DFT results

formula, symmetry, functional, volume [A^3/atom]
lithium bismuth hafnium oxide (LiBiHf2O6), "P4/mmm, No. 123", r2SCAN, 14